Simulation summary

BaCaGe in Pnma | r²SCAN | enthalpy of formation -0.72 eV per atom
yttrium hydride oxide in Pnma | r²SCAN | enthalpy of formation -2.50 eV per atom
CaBi6Zr6F44 in F-43m | PBE0 | enthalpy of formation -3.29 eV per atom
layered lithium iron(III) oxide | r²SCAN | enthalpy of formation -1.87 eV per atom [lab value: LiFeO2 (cubic, Fm-3m): formation enthalpy = -769 kJ/mol, or -1.993 eV/atom (298 K)]
FeCo7 in R-3m | r²SCAN | enthalpy of formation 0.02 eV per atom
KLiO in C2/c | HSE06 | enthalpy of formation -1.40 eV per atom
LaBe2H7 in R-3m | r²SCAN | enthalpy of formation -0.27 eV per atom
ScZn3 in P6_3/mmc | r²SCAN | enthalpy of formation -0.33 eV per atom
KAg(CO3)F in Pmc21 | PBEsol | enthalpy of formation -1.45 eV per atom
TlCrCl3 in P2_1/c | r2SCAN+U+rVV10 | enthalpy of formation -1.30 eV per atom
silica in P6_3/mmc | PBE | enthalpy of formation -2.76 eV per atom [lab value: SiO2 (crII): formation enthalpy = -910.7 kJ/mol (298.15 K)]
C4O2S4 in P2_1/c | r2SCAN+D4 | enthalpy of formation -0.13 eV per atom
Hf2OSe3 in P2_1/m | r2SCAN+rVV10 | enthalpy of formation -2.02 eV per atom
Rb2PdBi2 in Cmcm | r2SCAN+rVV10 | enthalpy of formation -0.46 eV per atom
BaCaCl4 in P21/m | r2SCAN+rVV10 | enthalpy of formation -2.89 eV per atom
ZrRhZn2 in Fm-3m | r²SCAN | enthalpy of formation -0.47 eV per atom
HfIr in Pnma | r²SCAN | enthalpy of formation -1.00 eV per atom [lab value: HfIr (phase not stated): formation enthalpy = -196.1 kJ/mol, or -1.016 eV/atom (crystal structure not reported)]
ScPtCd2 in Cmcm | r²SCAN | enthalpy of formation -0.61 eV per atom
aluminum monoselenide in P6_3/mmc | r2SCAN+rVV10 | enthalpy of formation -0.82 eV per atom
Mg5ZnP2N2 in I422 | r2SCAN+rVV10 | enthalpy of formation -0.77 eV per atom
Rb2ZrBr6 in Fm-3m | r2SCAN+rVV10 | enthalpy of formation -1.86 eV per atom
V2Al in I4/mmm | r²SCAN | enthalpy of formation -0.23 eV per atom
cristobalite-like boron phosphate | HSE06 | enthalpy of formation -2.42 eV per atom
Y4MgS7 in Cm | r²SCAN | enthalpy of formation -2.27 eV per atom